Simulation summary

Calculations on a Σ3(112) grain boundary in Mo with Cl for its roomy atom with PET-MAD (a learned potential) yield a segregation energy per defect of -1.72 eV, a γ<sub>GB</sub> of -1.67 J m-2 and an excess volume V<sub>ex</sub> of 1.15 Å. With r2SCAN, we obtain for a Σ27(115) grain boundary in Cu with C in hole 1 and S for its roomy atom and its tight atom taken out a segregation energy per defect of -0.652 eV, a γ<sub>GB</sub> of 0.0515 J m-2, an excess volume V<sub>ex</sub> of 1.72 Å and a RA of 0.7584 fΩ m². With PET-MAD (a learned potential), we obtain for the Mo Σ3(112) GB with S (site 1) and O (site 2) interstitials a segregation energy per defect of -1.77 eV and an excess volume V<sub>ex</sub> of 1.37 Å. Calculations on a Σ5(310) molybdenum grain boundary with oxygen segregated to both interstitial site 3 and the tight substitutional site, and carbon to the spacious substitutional site with PET-MAD (a learned potential) yield a segregation energy per defect of -2.12 eV, a γ<sub>GB</sub> of -4.83 J m-2 and an excess volume V<sub>ex</sub> of 1.63 Å. With r2SCAN, we obtain for a Σ13(134) grain boundary in Cu with S in hole 1 and C in hole 2 and O for its roomy atom a segregation energy per defect of -0.886 eV, a γ<sub>GB</sub> of -0.348 J m-2 and an excess volume V<sub>ex</sub> of 1.28 Å. Calculations on a Σ17(410) grain boundary in Mo (structure 2) with substitutional S at the tight site with PET-MAD (a learned potential) yield a segregation energy per defect of -3.36 eV, a γ<sub>GB</sub> of 0.757 J m-2 and an excess volume V<sub>ex</sub> of 0.406 Å. With PET-MAD (a learned potential), we obtain for a Σ5(210) grain boundary in Cu with S at interstitial site 1 and a vacancy at the loose site (4-fold supercell) a segregation energy per defect of -0.569 eV and an excess volume V<sub>ex</sub> of 0.692 Å. With r²SCAN (our DFT code, on a learned potential's structure, cutoff ev: 650, mesh ang: 48), we obtain for a Σ3 (112) twin boundary in molybdenum with oxygen replacing the host atom at one spacious site per 2 boundary unit cells a segregation energy per defect of -0.165 eV. Calculations on a Ru (20-23) grain boundary with C at interstitial site 3, substitutional S at the loose site and a vacancy at the tight site with r2SCAN yield a segregation energy per defect of -1.59 eV, a γ<sub>GB</sub> of 0.718 J m-2 and an excess volume V<sub>ex</sub> of 0.873 Å. With PET-MAD (a learned potential, grain ang: 18, relaxed ang: 13), we obtain for a Σ3 (111) twin boundary in iridium with fluorine replacing the host atom at one spacious site per 2 boundary unit cells a segregation energy per defect of -1.06 eV and an excess volume V<sub>ex</sub> of 1.01 Å. With PET-OMATPES (a learned potential), we obtain for a Σ5(210) grain boundary in cobalt with phosphorus segregated to interstitial site 1 a segregation energy per defect of -1.97 eV, a γ<sub>GB</sub> of -0.785 J m-2 and an excess volume V<sub>ex</sub> of 0.742 Å. With PET-MAD (a learned potential), we obtain for a (10-12) grain boundary in Ru with O in hole 1 and O in hole 3 a segregation energy per defect of -1.52 eV, a γ<sub>GB</sub> of -2.10 J m-2 and an excess volume V<sub>ex</sub> of 1.18 Å. Calculations on a (20-21) GB in Ru with O and B interstitials at sites 1 and 3, respectively, and O substituting for Ru at the expanded site with r²SCAN (our DFT code, relaxing) yield a segregation energy per defect of -1.44 eV, an excess volume V<sub>ex</sub> of 1.18 Å and a RA of 1.150 fΩ m². With r2SCAN, we obtain for a Σ5(310) grain boundary in molybdenum with carbon segregated to interstitial site 2 a segregation energy per defect of -2.49 eV, a γ<sub>GB</sub> of -0.703 J m-2 and an excess volume V<sub>ex</sub> of 0.431 Å. Calculations on the Σ27(115) boundary of Rh co-doped with P (interstitial site 1) and two F atoms (interstitial site 2 and the large-volume substitutional site) with PET-MAD (a learned potential) yield a segregation energy per defect of -1.90 eV, a γ<sub>GB</sub> of -3.61 J m-2 and an excess volume V<sub>ex</sub> of 2.10 Å. Calculations on the W Σ19(116) GB with S substituting for W at the open site with PET-MAD (a learned potential) yield a segregation energy per defect of -2.61 eV and an excess volume V<sub>ex</sub> of 0.953 Å. Calculations on a Ru (11-21) grain boundary with interstitial S at sites 1 and 2 and substitutional S at both the loose and tight sites with r²SCAN (VASP, on a learned potential's structure, mesh ang: 32) yield a segregation energy per defect of -1.90 eV and a γ<sub>GB</sub> of -4.78 J m-2. With PET-MAD (a learned potential), we obtain for the W Σ5(310) grain boundary with substitutional F at the tight site a segregation energy per defect of -2.39 eV, a γ<sub>GB</sub> of -0.253 J m-2 and an excess volume V<sub>ex</sub> of 1.25 Å. With r2SCAN, we obtain for a Σ11(113) grain boundary in Rh with H in hole 1 and H in hole 2 a segregation energy per defect of -0.141 eV, a γ<sub>GB</sub> of 0.124 J m-2, an excess volume V<sub>ex</sub> of 0.392 Å and a RA of 0.3096 fΩ m². With PET-MAD (a learned potential), we obtain for a Σ5(310) Cu grain boundary with S at interstitial site 1 and O at the loose substitutional site a segregation energy per defect of -0.802 eV, a γ<sub>GB</sub> of -0.327 J m-2 and an excess volume V<sub>ex</sub> of 1.44 Å. Calculations on a (10-11) ruthenium grain boundary doped with C interstitially in void 3 and substitutionally on the tightly packed Ru site with r²SCAN (our DFT code, relaxing) yield a segregation energy per defect of -0.747 eV, a γ<sub>GB</sub> of -1.22 J m-2, an excess volume V<sub>ex</sub> of 1.02 Å and a RA of 0.804 fΩ m². With PET-MAD (a learned potential), we obtain for the Σ11(113) boundary of iridium with B solute in interstice 1 a segregation energy per defect of -0.938 eV, a γ<sub>GB</sub> of -0.767 J m-2 and an excess volume V<sub>ex</sub> of 0.472 Å. Calculations on a Σ7 (111) twist grain boundary in Rh with a vacancy at its most open site with PET-MAD (a learned potential) yield a segregation energy per defect of -0.666 eV, a γ<sub>GB</sub> of 1.10 J m-2 and an excess volume V<sub>ex</sub> of 0.303 Å. Calculations on a Σ19(116) grain boundary in Ir (second configuration) with a vacancy at the tight site with r2SCAN yield a segregation energy per defect of -1.15 eV, a γ<sub>GB</sub> of 1.99 J m-2, an excess volume V<sub>ex</sub> of 0.358 Å and a RA of 0.4728 fΩ m².